Calculated properties

| crystal | symmetry | case | method | remark | ΔEB(S 2p) relative to the perfect crystal [eV] |
|---|---|---|---|---|---|
| zinc-blende ZnS | F4̄3m, cubic | Al_Zn-Na_Zn associate, charge 0, atom: S with 1 Al at 2.22 Å, 2 Zn at 2.34 Å and 1 Na at 2.58 Å, 2.2 Å from the defect | PBEsol ΔSCF on r2SCAN geometries | such values missed their lab check, which had only other elements | -0.11 |